Simulation summary

formula & theory & thermal ionization energy of the first trapped electron [eV] & relaxation energy for the first trapped electron [eV] & binding energy E$_b$ [eV] \\
\hline
three-coordinated O vacancy next to the Sc dopant in HfO$_2$ (Δμ(O) = −2 eV) & VASP (HSE06 single points, Freysoldt) & 1.75 & 1.19 & 0.917 \\